Simulation summary

DFT-r2SCAN run on LiPbBO3 [P-1, no. 2] finished: ΔHf = -2.12 eV atom⁻¹
DFT-r2SCAN run on LaPS [Pnma, no. 62] finished: ΔHf = -1.90 eV atom⁻¹
r2SCAN+rVV10 run on RbAuI2 [I4/mcm] finished: ΔHf = -0.86 eV atom⁻¹
DFT-r2SCAN run on Ca3Th3Sb2Se6 [C2, no. 5] finished: ΔHf = -1.81 eV atom⁻¹